Computed values

B2CoNi (Amm2), 8 GPa; BEEF-vdW; density of states within about 0.2 eV of the Fermi level: 0.510 states/eV per atom; mean Fermi velocity: 3.317 10⁵ m/s; Drude plasma energy (mean over directions): 4.845 eV; resistivity times mean free path, ρλ (mean over directions): 8.132 10⁻¹⁶ Ω m²
AsHgInSe (R3m); HSE06; calculated smallest direct gap: 0.191 eV
GeSi4Sn (I-4m2); r2SCAN; volume: 22.7 Å³/atom
In2Al2SeTe3 (P3m1); vdW-DF; energy of formation: -0.49 eV/atom
ordered Ta0.5Nb2.5Si2 (P4/m); HSE06; calculated band gap: 0.00 eV
ordered In0.875Al0.125P (F-43m), with the lattice vectors of In7AlAs8; r2SCAN; calculated smallest direct gap: 0.705 eV
Cu2InPd2Sn (I4mm), biaxially strained by +1.6% in the (110) plane, cell otherwise fixed; PET-OMAD-S (machine-learned potential) (remark: without LO-TO splitting); top optical phonon: 198 cm-1
NbVAu2 (P4/mmm), -1.5% biaxial strain in the (110) plane; HSE03; density of states within about 0.2 eV of the Fermi level: 0.680 states/eV per atom; mean Fermi velocity: 4.113 10⁵ m/s; energy relative to the unstrained cell: 2.915 meV/atom; mean in-plane stress, positive in tension: -3.524 GPa